DFT results

Ba4SbO6 (R-3c, #167) was studied in MS-PBEl, where its D(E) averaged from about 0.4 eV below to about 0.4 eV above EF equals 0.220 states/eV per atom.
CuLaN3 (R-3m, #166) was studied in LAK, where its D(E) averaged from about 0.4 eV below to about 0.4 eV above EF equals 0.683 states/eV per atom.
Within GGA-PBEsol, CoOF (P41212) (on the lattice of TiOF) is found to have a D(E) averaged from about 0.4 eV below to about 0.4 eV above EF of 0.961 states/eV per atom, a spin polarization near EF of -38.59 % and a largest local magnetic moment (spin contribution) of 1.629 μB.
Within GGA-PBEsol, Rh2Nb (P63/mmc, #194) is found to have a D(E) averaged from about 0.4 eV below to about 0.4 eV above EF of 1.168 states/eV per atom.
MgNi2 (Pnma) (on the lattice of MgPd2) was studied in r²SCAN, where its D(E) averaged from about 0.4 eV below to about 0.4 eV above EF equals 0.965 states/eV per atom, its spin polarization near EF equals -54.42 % and its largest local magnetic moment (spin contribution) equals 0.632 μB.
YTi3N4 (P63/mmc) was studied in LDA, where its D(E) averaged from about 0.4 eV below to about 0.4 eV above EF equals 0.367 states/eV per atom.
Y3As2Bi (P-3m1, #164) (P-3m1 configuration, 33% heteroatomic pairs) was studied in LDA, where its D(E) averaged from about 0.4 eV below to about 0.4 eV above EF equals 0.213 states/eV per atom.
W3NbS4Se4 (P-6m2, #187) (-1% (0001) biaxial strain) was studied in rev-vdW-DF2, where its D(E) averaged from about 0.4 eV below to about 0.4 eV above EF equals 0.257 states/eV per atom, its ΔE vs. the undeformed cell equals 3.244 meV/atom and its average of the two in-plane principal stresses (tension taken as positive) equals -2.476 GPa.
Within HSE, InCoCa (Pnma, #62) (P = 0.5 GPa) is found to have a D(E) averaged from about 0.4 eV below to about 0.4 eV above EF of 0.599 states/eV per atom.
Within SG4, ordered CuS0.5Te0.5 (R3m, #160) is found to have a D(E) averaged from about 0.4 eV below to about 0.4 eV above EF of 0.734 states/eV per atom.
Within r2SCAN+D3(BJ), ordered Al3Te3.5Se0.5 (Pm, #6) (P = 1 GPa) (remark: doubtful: the average over energy may be far from the value at the Fermi level itself, and can even change the other way) is found to have a D(E) averaged from about 0.4 eV below to about 0.4 eV above EF of 0.186 states/eV per atom.
Within HSE, La4ZnCd2HgSi4 (C2) is found to have a D(E) averaged from about 0.4 eV below to about 0.4 eV above EF of 0.456 states/eV per atom.
Within SCAN+rVV10, Pb3HgS2SeTe (I4mm, #107) is found to have a D(E) averaged from about 0.4 eV below to about 0.4 eV above EF of 0.181 states/eV per atom.
Within r²SCAN, Al3Cu3Pd4Ni2 (P3m1, #156) (constrained to the Ni2Pd4Cu3Sn3 lattice) is found to have a D(E) averaged from about 0.4 eV below to about 0.4 eV above EF of 0.568 states/eV per atom.
MoNb2TaS8 (P-6m2, #187) (ε_[1-100] = +1.5%, uniaxial) was studied in vdW-DF-cx, where its D(E) averaged from about 0.4 eV below to about 0.4 eV above EF equals 0.538 states/eV per atom.
Al4FeLa (Pmma, #51) was studied in GGA-PBEsol, where its D(E) averaged from about 0.4 eV below to about 0.4 eV above EF equals 0.598 states/eV per atom.
Within HSE, Ag6Ti2HfMg3 (Cmmm, #65) (constrained to the Mg3HfTi2Pd6 lattice) is found to have a D(E) averaged from about 0.4 eV below to about 0.4 eV above EF of 0.431 states/eV per atom, a spin polarization near EF of 5.34 % and a largest local magnetic moment (spin contribution) of 1.111 μB.
Within r²SCAN, GaMo3C2 (P63/mmc, #194) is found to have a D(E) averaged from about 0.4 eV below to about 0.4 eV above EF of 0.651 states/eV per atom.
Within GGA-PBEsol, Ga2Rh4CrAl (P4/mmm, #123) (P = 12 GPa) is found to have a D(E) averaged from about 0.4 eV below to about 0.4 eV above EF of 0.531 states/eV per atom and a largest local magnetic moment (spin contribution) of 2.615 μB.
HfWN2 (P-6) was studied in WC, where its D(E) averaged from about 0.4 eV below to about 0.4 eV above EF equals 0.169 states/eV per atom.
Within GGA-PBEsol, Ti3O (R32) (at 8 GPa) is found to have a D(E) averaged from about 0.4 eV below to about 0.4 eV above EF of 0.687 states/eV per atom.
NbIr (Pmma) was studied in vdW-DF3-opt2, where its D(E) averaged from about 0.4 eV below to about 0.4 eV above EF equals 0.864 states/eV per atom.
Within OFR2, Al2MoTi3 (Cmmm, #65) is found to have a D(E) averaged from about 0.4 eV below to about 0.4 eV above EF of 0.614 states/eV per atom.
Within r2SCAN+rVV10, tetragonal mercury monoxide is found to have a D(E) averaged from about 0.4 eV below to about 0.4 eV above EF of 0.311 states/eV per atom, a G_Hill of 17.13 GPa, a Young's modulus E in the Hill approximation of 49.35 GPa and a ν (Hill average) of 0.441.
Within r2SCAN+rVV10, Zr3HfSe2Te6 (P2/m) (-2.4% biaxial strain in the (010) plane) is found to have a D(E) averaged from about 0.4 eV below to about 0.4 eV above EF of 0.217 states/eV per atom, a ΔE vs. the undeformed cell of 7.434 meV/atom and an average of the two in-plane principal stresses (tension taken as positive) of -1.660 GPa.
NbTi3Li2O8 (P4332, #212) was studied in r²SCAN, where its D(E) averaged from about 0.4 eV below to about 0.4 eV above EF equals 0.384 states/eV per atom, its G_Hill equals 60.46 GPa, its Young's modulus E in the Hill approximation equals 158.0 GPa, its elastic tensor component C11 equals 197.7 GPa, its elastic tensor component C12 equals 105.2 GPa and its elastic tensor component C44 equals 72.33 GPa.
Pd5Co (P-62m, #189) (spin spiral with a rotation angle of 120°) was studied in GGA-PBEsol, where its D(E) averaged from about 0.4 eV below to about 0.4 eV above EF equals 1.579 states/eV per atom, its largest local magnetic moment (spin contribution) equals 2.173 μB and its energy relative to the state initialized with parallel spins equals 91.96 meV per Co atom.
Within HSE, NiCoRu6Mo4 (Cm, #8) is found to have a D(E) averaged from about 0.4 eV below to about 0.4 eV above EF of 0.726 states/eV per atom.
Within HSE, Cu2La2O5 (Pbam, #55) (+2.4% (001) biaxial strain, out-of-plane dimension fixed) is found to have a D(E) averaged from about 0.4 eV below to about 0.4 eV above EF of 0.181 states/eV per atom, a ΔE vs. the undeformed cell of 11.75 meV/atom and an average of the two in-plane principal stresses (tension taken as positive) of 5.880 GPa.
Within GGA-PBEsol, WLaO4 (C2/c, #15) (+2% (010) biaxial strain) is found to have a D(E) averaged from about 0.4 eV below to about 0.4 eV above EF of 0.466 states/eV per atom, a ΔE vs. the undeformed cell of 7.050 meV/atom and an average of the two in-plane principal stresses (tension taken as positive) of 4.173 GPa.
Within LDA, C6I2N4Te2 (P21/c, #14) (P = 6 GPa) is found to have a D(E) averaged from about 0.4 eV below to about 0.4 eV above EF of 0.189 states/eV per atom.
Within vdW-DF2, Mo3TiS6Te2 (P3m1, #156) is found to have a D(E) averaged from about 0.4 eV below to about 0.4 eV above EF of 0.243 states/eV per atom.